Computed values

With HSE06, we obtain for Cu2HgSiSe4 (I-42m) (-4.5% biaxial strain in the (001) plane, other dimensions held) a frequency of the lowest Γ-point optical mode (negative values denote imaginary frequencies) of 25.94 cm^-1.
With r2SCAN, we obtain for WRh (Pmma) (-1.2% biaxial strain in the (010) plane) a frequency of the lowest Γ-point optical mode (negative values denote imaginary frequencies) of 79.86 cm^-1.
With rVV10, we obtain for MgCdSeS (Pmm2, No. 25) ((001) plane strained biaxially by -2.25%) a frequency of the lowest Γ-point optical mode (negative values denote imaginary frequencies) of 26.13 cm^-1.
With r2SCAN, we obtain for NaBaAgSnSe4 (I-4, No. 82) a frequency of the lowest Γ-point optical mode (negative values denote imaginary frequencies) of 31.12 cm^-1.
With r2SCAN, we obtain for YSc2In2N5 (Cm, No. 8) ((001) plane strained biaxially by +3%) a frequency of the lowest Γ-point optical mode (negative values denote imaginary frequencies) of 96.54 cm^-1, an average high-frequency dielectric constant of 8.527 and a long-wavelength refractive index n_∞ averaged over polarisation directions of 2.920.
With PBEsol, we obtain for SrCaTi2N4 (P4mm) a frequency of the lowest Γ-point optical mode (negative values denote imaginary frequencies) of 108.6 cm^-1.
With SevenNet-0 (machine-learned potential), we obtain for V3As (Pm-3n, No. 223) (constrained to the V3P lattice) a frequency of the lowest Γ-point optical mode (negative values denote imaginary frequencies) of 137.5 cm^-1.
With r2SCAN, we obtain for NbNiPd (I4mm, No. 107) (remark: doubtful: differences from other cells or methods may come from unequal k-meshes, smearings or other settings) a frequency of the lowest Γ-point optical mode (negative values denote imaginary frequencies) of 157.1 cm^-1.
Calculations on Ge3Si5 (R3m, No. 160) (-1.6% uniaxial strain parallel to [0001]) with r2SCAN yield a frequency of the lowest Γ-point optical mode (negative values denote imaginary frequencies) of 63.50 cm^-1.
With r2SCAN, we obtain for NaAgF2 (P63/mmc, No. 194) a frequency of the lowest Γ-point optical mode (negative values denote imaginary frequencies) of 50.73 cm^-1, an average high-frequency dielectric constant of 2.682, a long-wavelength refractive index n_∞ averaged over polarisation directions of 1.637 and a birefringence (n_e − n_o) of -0.077.
Calculations on PNO (Cc, No. 9) ((001) plane strained biaxially by +1.5%) with r2SCAN yield a frequency of the lowest Γ-point optical mode (negative values denote imaginary frequencies) of 215.5 cm^-1, an average lattice thermal conductivity at 300 K of 46.89 W/mK and a mean phonon thermal conductivity κ_ph at 300 K, excluding phonon-isotope scattering of 46.95 W/mK.
Calculations on Nb4Rh (I4/m, No. 87) with SevenNet-l3i5 (machine-learned potential) yield a frequency of the lowest Γ-point optical mode (negative values denote imaginary frequencies) of 105.5 cm^-1.
With r2SCAN, we obtain for Ag2Zn (I4/mmm, No. 139) ((100) plane strained biaxially by +2.4%) a frequency of the lowest Γ-point optical mode (negative values denote imaginary frequencies) of 74.68 cm^-1.
Calculations on BaCaF2 (R-3m) (+1.6% uniaxial strain along [11-20], other dimensions held) with PBEsol yield a frequency of the lowest Γ-point optical mode (negative values denote imaginary frequencies) of 104.4 cm^-1.
With PBEsol, we obtain for VRuCoSi3 (R3m, No. 160) (under an applied pressure of 3 GPa) a frequency of the lowest Γ-point optical mode (negative values denote imaginary frequencies) of 154.1 cm^-1.
Calculations on Pb2ZnS3 (Cmcm, No. 63) with PET-MAD-S 1.6 (machine-learned potential) yield a frequency of the lowest Γ-point optical mode (negative values denote imaginary frequencies) of -159.1 cm^-1.
Calculations on Si2N2O (Cmc21) with PBEsol yield a frequency of the lowest Γ-point optical mode (negative values denote imaginary frequencies) of 177.9 cm^-1, an average lattice thermal conductivity at 300 K of 76.13 W/mK and a mean phonon thermal conductivity κ_ph at 300 K, excluding phonon-isotope scattering of 77.27 W/mK.
Calculations on lead metastannate (R-3, No. 148) (under an applied pressure of 3 GPa) with PBEsol yield a frequency of the lowest Γ-point optical mode (negative values denote imaginary frequencies) of 91.89 cm^-1, an average high-frequency dielectric constant of 5.417, a long-wavelength refractive index n_∞ averaged over polarisation directions of 2.327 and a birefringence (n_e − n_o) of -0.027.
With r2SCAN, we obtain for GePb2Si2C4Sn (P1, No. 1) a frequency of the lowest Γ-point optical mode (negative values denote imaginary frequencies) of 88.95 cm^-1.
Calculations on NbRh (P4/mmm, No. 123) ((100) plane strained biaxially by +1.6%) with r2SCAN yield a frequency of the lowest Γ-point optical mode (negative values denote imaginary frequencies) of 144.8 cm^-1.
Calculations on CaZn7O8 (P3m1, No. 156) ((10-10)-plane biaxial strain: +2.25%, cell clamped out of plane) with PBEsol yield a frequency of the lowest Γ-point optical mode (negative values denote imaginary frequencies) of 87.31 cm^-1.
Calculations on Cs4AuCuAs2 (C2/m, No. 12) (under an applied pressure of 4 GPa) with PBEsol yield a frequency of the lowest Γ-point optical mode (negative values denote imaginary frequencies) of 49.82 cm^-1.
Calculations on PrNi2SiGe (Cmcm, No. 63) with PET-OMat-S (machine-learned potential) (remark: not the ground state) yield a frequency of the lowest Γ-point optical mode (negative values denote imaginary frequencies) of 81.92 cm^-1.
Calculations on AgMn2InTe4 (I-42m, No. 121) with r2SCAN yield a frequency of the lowest Γ-point optical mode (negative values denote imaginary frequencies) of 37.92 cm^-1.